* gaseous Mg(OAc), name: (acetato)magnesium: ωB97M-V//ωB97X-D3(BJ) magnesium 3s content of the orbital vacated by vertical electron removal 77 %, oxygen 2p content of the orbital vacated by vertical electron removal 8 %, fraction of the vertically ionized orbital outside the occupied free-atom shells 11 %, RMS radius of the orbital vacated by vertical ionization 1.9 angstrom
* cation-anion co-doped m-HfO2 (P21/c), La on 3.12% of cation sites, F on 1.56% of anion sites, zero stress, one Hf31LaO63F special quasirandom structure (SQS): HSE06 on r2SCAN+rVV10 geometries (remark: not checked against measurements) E_HOMO − E_HOMO(polar Pca2_1 phase), anion-aligned 0.01 eV, CBM relative to the polar Pca21 phase's CBM, anion-aligned -0.29 eV
* single In atom adsorbed on a suspended h-BN monolayer: r2SCAN+rVV10 (remark: a further charge may be stable) equilibrium charge state at midgap 0.00 e
* amorphous Si3N4 surface with 4.3 NH2 nm⁻² and 4.3 NH nm⁻², HfCl4 adsorbed on a full inhibitor layer of butanoic acid (bound by nPrCOOH + NH2* → C4H7O2* + NH3; 4.3 per nm²), lateral cell area: 1.16 nm²: ωB97M-V//r2SCAN+rVV10 (remark: not checked against measurements; one patch of a glass that a learned potential made; the slab has a lower form) adsorption energy for molecular (undissociated) adsorption, negative if favourable -1.42 eV
* alpha-quartz SiO2, Cu at the Si position (Cu_Si), net magnetization 4 μB (q = +1), 3 μB (q = 0): DD-r2SCAN (remark: the same atoms are lower as another defect; such values missed their lab check) free-to-bound emission linewidth at 0 K (hole capture in charge state 0) 0.59 eV
* solid C20H40Cl2N4Si2 (SMILES CC(C)(C)N1C=CN(C(C)(C)C)[Si]1(Cl)[Si]1(Cl)N(C(C)(C)C)C=CN1C(C)(C)C), P21/c phase, molecular solid, 4 formula units in each primitive cell: rev-vdW-DF2 Si-Cl bond length (avg.) 2.139 angstrom, Si-N bond length (avg.) 1.747 angstrom, mean Si-Si bond length 2.396 Å, min. intermol. C-H dist. 2.73 angstrom, min. intermol. Cl-H dist. 2.81 angstrom, shortest intermolecular H···H distance 2.29 angstrom
* an isolated pair of neutral O and Lu atoms, lowest electronic state found, spin-unrestricted: scalar-relativistic r2SCAN net number of unpaired electrons at 1.1 Å 1, net number of unpaired electrons at 1.2 Å 1, net number of unpaired electrons at 1.3 Å 1, net number of unpaired electrons at 1.4 Å 1, net number of unpaired electrons at 1.5 Å 1
* bare Ir(111) slab, surface Ir atom (bonded to H and 9 Ir, and to Si of the adsorbate; 0.2 Å above the adsorbate-free surface's top heavy atom) beside the adsorbed product of the step SiH2Cl* → SiH2* + Cl* (earlier: SiH2Cl2 dissociates at its bond to Cl), at a coverage of 0.98/nm²: r2SCAN+rVV10 (remark: one H had left the Si atom beforehand, which the equation doesn't show; the product may have lower forms) iridium–hydrogen bond length 1.59 angstrom, min. Ir-Ir bond distance 2.66 angstrom, longest Ir–Ir bond 2.89 angstrom, d(Ir–Si_ads) 2.35 angstrom
* amorphous InGaZnO4 quenched at 270 K/ps, In atom (bonded to 6 O; 3.39 Å from the defect) at interstitial H (charge -1; as a hydroxyl; nearest metals Zn at 2.6 Å, In at 2.6 Å, In at 2.7 Å, Ga at 3.0 Å and In at 3.4 Å): r²SCAN (remark: such values missed their lab check, which had only other elements; a learned potential made the glass; metals trap two of the electrons, and in HSE06 such forms are almost never as stable as charge +1) ¹¹⁵In nuclear quadrupole coupling constant (C_Q) -92 MHz, electric field gradient asymmetry parameter 0.39
* organosilicate glass (SiCOH) with CH2 as a quarter of its bridges (modelled as Si32C16O48H32), reaction Si-C + NH3 → Si-NH2 + H-C of one molecule with one Si-C bond, at one 1.86 Å bond picked for a low transition state, with the attacked Si bonded to 2 O and 2 C, and the leaving C to 2 H and 2 Si at angles of 105°, 106° and 126° to the bond: r2SCAN+rVV10 (remark: barely checked against measurements; the glass is a bond-switching model; probably about 0.2 eV too low, to judge by coupled cluster on molecules) E_TS (vs. free gas + empty glass) 1.63 eV, barrier to reaction from the molecule's energetically most favourable state beside the bond 2.00 eV
* Pb3Zr5Si in P6_3/mcm, r2SCAN-relaxed structure: r2SCAN with spin–orbit coupling + Boltzmann transport with a constant mean free path (remark: the same calculation in r2SCAN missed its lab check; the mean Hall coefficient's sign depends on the scattering that is assumed) low-field ordinary Hall constant at 295 K for a field applied along the a direction (positive if hole-like) -0.376 ×10⁻¹⁰ m³/C, low-field ordinary Hall coefficient R_H at 295 K for B ∥ c 5.63 ×10⁻¹⁰ m³/C, direction-averaged ordinary low-field Hall coefficient R_H at 295 K (negative for electrons) 1.63 ×10⁻¹⁰ m³/C
* am-In2O3, H atom (of a hydroxyl; nearest O at 0.993 and 1.74 Å; its O has In at 2.27 Å (which has 4 O), In at 2.32 Å (5 O), In at 2.34 Å (5 O)) at interstitial H (charge -1; as a hydroxyl; nearest metals In at 2.6 Å, In at 2.7 Å, In at 2.8 Å, In at 2.8 Å and In at 3.1 Å): r²SCAN (remark: such values missed their lab check, which had only other elements; a learned potential made the glass; it may ionize in a larger cell; metals trap two of the electrons, and in HSE06 such forms are almost never as stable as charge +1; includes a lasting rearrangement of the glass) ²H NMR quadrupolar coupling parameter C_Q 0.212 MHz, electric field gradient asymmetry parameter 0.04
* HI(ads) + O(ads) → OH(ads) + I(ads) on Si-terminated TaSi2(10-12): r2SCAN+rVV10//rev-vdW-DF2 (remark: the same calculation in rev-vdW-DF2 missed its lab check; the surface itself rearranges) activation energy E_a (reference: reactants adsorbed separately) 0.08 eV
* HF + Si(OH)2(OSiH3)(CH2SiH3) reaction yielding SiH3(OH) + SiF(OH)2(CH2SiH3) in water, 1 M undissociated species in pure water, implicit solvent only: r2SCAN-D4/SMD//B3LYP-D4 (remark: checked against only a few measurements; the continuum hydrates HF too weakly) change in Gibbs energy on reaction at 25 °C -35.2 kJ/mol
* aqueous equilibrium [Zr(H2O)8]⁴⁺ + F⁻ ⇌ [ZrF(H2O)7]³⁺ + H2O: DLPNO-CCSD(T)/CBS//B3LYP-D4 plus ωB97M-V/SMD solvation with no outer waters (remark: the same calculation in ωB97M-V/SMD missed its lab check; the method's mean absolute error on like measurements is 9.5 log units) lg K for complex formation at 25 °C 30.2
* F-43m SiGe containing 7.3×10²⁰ cm⁻³ of Al_Ge defects (3.12% of Ge sites), long-range-ordered alloy, regularly spaced neutral dopants, constrained to the pristine r2SCAN cell, no SO coupling: TASK on r2SCAN geometries (remark: not checked against measurements) rms hole–impurity matrix element times supercell volume at momentum transfer 0.57 Å⁻¹, 0.34 eV from the band edge 68 eV Å³
* reaction Rh(acac)3* → Rh(CH3C(O)CHC(CH2)O)(acac)2* + H* on Rh(111) precovered with 5.1 H per nm², 1.57 nm² cell, acac: acetylacetonate: harmonic transition-state theory on rev-vdW-DF2 (remark: this method missed its lab check on clean surfaces' barriers; may be too fast, as any rise to the separated fragments isn't counted) log10 k_fwd (s⁻¹) at 200 °C 9.2, log10 k_fwd (s⁻¹) at 300 °C 9.8, log10 k_fwd (s⁻¹) at 400 °C 10.2
* aqueous-phase hydrolysis of the Ge-Si linkage by water in the GeF3-SiH3 cluster representing SiGe, extra explicit H2O: 3, medium: pure water, mechanism: associative: ωB97M-V/SMD//B3LYP-D4 (remark: this method missed its lab check) electronic energy of the reactant complex relative to the isolated reactants -32.8 kJ/mol, adduct-intermediate electronic energy measured from the reactants at infinite separation -37.6 kJ/mol, electronic energy of TS2 (Ge–Si bond cleavage and 2 H transfers) relative to separated reactants 149.7 kJ/mol, electronic energy change from the isolated reactants to the product complex -45.8 kJ/mol
* N2H4 on the (110) surface of molybdenum precovered with 6.2 oxygen atoms per nm², simulation cell of 1.12 nm² in the surface plane: r2SCAN+rVV10//rev-vdW-DF2 (remark: the same calculation in rev-vdW-DF2 missed its lab check on clean surfaces) surface binding energy of the adsorbate, E_b (negative if bound) -1.80 eV, adsorption energy relative to that on the clean surface (positive = destabilized) 0.08 eV
* gas-phase reaction Ta(NEtMe)5 → TaH(NEtMe)4 + MeN=CHMe: ωB97M(2)//PBE0-D3(BJ) (remark: not checked against measurements) enthalpy change of the reaction at 298 K 142.7 kJ/mol
* organosilicate glass (SiCOH) with one methyl group to three Si (modelled as Si30C10O55H30), reaction Si-O + NH3 → Si-NH2 + H-O of one molecule with one Si-O bond, at one 1.61 Å bond picked as typical, with the attacked Si bonded to 4 O, and the leaving O to 2 Si at an angle of 132° to the bond: transition-state theory on r2SCAN+rVV10 (remark: not checked against measurements; the glass is a bond-switching model; no tunnelling or back reaction) lg A at 25 °C (prefactor A in s⁻¹, incl. ZPVE contribution) 12.5, base-10 logarithm of the unimolecular rate constant in s⁻¹ for reaction of the pre-reactive complex at 400 °C -3.3, log₁₀ k_eff (effective rate per bond in s⁻¹, equilibrium with 1 bar gas, 400 °C) -7.2, lg A at 400 °C (prefactor A in s⁻¹, incl. ZPVE contribution) 11.6, base-10 logarithm of the unimolecular rate constant in s⁻¹ for reaction of the pre-reactive complex at 900 °C 2.8, log₁₀ k_eff (effective rate per bond in s⁻¹, equilibrium with 1 bar gas, 900 °C) -1.8
* free-standing (011) slab of polar orthorhombic (Pca21) ZrO2 with 8 cation layers, 1 by 2 cell, polar axis c, positive face gains 3 F⁻ and negative face has as many O swapped out for F per 76 Å² cell: LDA on r2SCAN+rVV10 geometries (remark: not checked against measurements; includes the effect of the field from its faces' net charge; it may have no barrier to the lower form; only metastable) area-normalized excess energy ΔE/2A (average of both faces, relative to the crystal and free HF and H2O at 0 K) 0.763 J m⁻², formation energy relative to bulk monoclinic P21/c and gas-phase HF and H2O at 0 K 265.4 meV per cation
* the reactant complex of the gas-phase abstraction HfI4 + CH3 → HfI3 + CH3I, doublet: ωB97M-V//ωB97X-D3(BJ) (remark: not checked against measurements; strong spin-orbit coupling is left out) H(298 K) − ΣH(free reactants, 298 K) -15.6 kJ/mol
* TiC in Fm-3m, Pt at the Ti position (Pt_Ti), rich limits from the elemental reference phases or the onset of spontaneous vacancy formation, neglecting secondary compound phases: optB86b-vdW on r2SCAN geometries (remark: not checked against measurements) dissolution energy of Pt from bulk Pt (Ti-rich) 3.54 eV, dissolution energy of Pt from bulk Pt (C-rich) 2.68 eV
* gas-phase reaction Sn(NEt2)4 + H2S → Sn(NEt2)3(SH) + HNEt2: r2SCAN-D4//PBE0-D3(BJ) (remark: not checked against measurements; the reactants first form a complex; the barrier from the reactants' complex may be much higher) ΔH‡ (298 K), one step, relative to separated reactants -17.2 kJ/mol
* 2H-WSe2, In at the W position (In_W): DD-RSH-CAM (remark: this method missed its lab check on levels) no-phonon line energy for electron trapping by the defect in charge state 0 0.89 eV, Franck–Condon shift for electron capture at charge 0 0.08 eV, luminescence band maximum for radiative capture of an electron by the defect with charge 0 0.81 eV, emission FWHM at room temperature for electron capture in charge state 0 0.15 eV
* polar orthorhombic (Pca21) ZrO2 with Gd on 3.12% of the cation sites, Ga on 3.12% of the cation sites and compensating vacancies on 1.56% of the O sites, stress-free, one quasi-random Zr30GdGaO63 cell, lowest unconstrained path found for polarization reversal in 32 formula units: r2SCAN+rVV10 (remark: not checked against measurements; its saddle is one of uniform reversal) ferroelectric switching barrier 20.6 meV per formula unit
* a-TiO2 (4.1 OH/nm²), reaction O-H* + MoCl5 → O-MoCl4* + HCl at a full inhibitor layer of butanethiol (bound by BuSH + OH* → C4H9S* + H2O; 2.7 per nm²), less one molecule per cell,, 1.46 nm² surface unit cell, gas-phase pressure of 10 Pa: transition-state theory on HSE06-D3(BJ)//r2SCAN+rVV10 (remark: not checked against measurements; from a constrained structure, not a true saddle; one patch of a glass that a learned potential made; other bonds change too; the separated products may be too high; the true top may be higher; with estimated vibrations) lg(r_net / s⁻¹) per site, competing pathways excluded, T = 250 °C -1.4, lg(r_net / s⁻¹) per site, competing pathways excluded, T = 400 °C 1.3, lg(r_net / s⁻¹) per site, competing pathways excluded, T = 550 °C 0.9
* gaseous NbCl2, name: niobium dichloride: binary-encounter-Bethe (BEB) theory on Hartree-Fock orbitals with an ωB97M-V threshold (remark: not checked against measurements; Hartree-Fock's electronic state may differ from DFT's) maximum total electron-impact ionization cross section 11.0 Å², electron energy at the peak of the ionisation cross section 68 eV
* gas-phase dissociative electron attachment e⁻ + WOCl4(SMe2) → WCl4(SMe2)⁻ + O: B2GP-PLYP-D3(BJ)//ωB97X-D3(BJ) (remark: not checked against measurements) 0 K thermochemical limit for the reaction 4.08 eV
* gas-phase oxidative addition Ir(C2H4)Cp + CH3CH2I → Ir(C2H4)(C2H5)CpI: transition-state theory with Eckart tunneling on PW6B95-D3(BJ)//ωB97X-D3(BJ) (remark: the same calculation in ωB97M-V missed its lab check on rates; may be far slower at low pressure; backside and radical paths weren't searched) log₁₀ of the rate coefficient in cm³ molecule⁻¹ s⁻¹ at 100 °C in the high-pressure limit -16.7, log₁₀ of the rate coefficient in cm³ molecule⁻¹ s⁻¹ at 200 °C in the high-pressure limit -16.4, log₁₀ of the rate coefficient in cm³ molecule⁻¹ s⁻¹ at 300 °C in the high-pressure limit -16.2, log₁₀ of the rate coefficient in cm³ molecule⁻¹ s⁻¹ at 400 °C in the high-pressure limit -16.0
* inward hopping of C at the Si termination of Mo3Si(110), C areal density 1.5 nm⁻², initial state: most stable surface site, final state: most stable subsurface site no deeper than 2.15 Å: BEEF-vdW on rescaled rev-vdW-DF2 geometries (remark: not checked against measurements) energy barrier for the entire pathway, neglecting zero-point vibrational energy 0.66 eV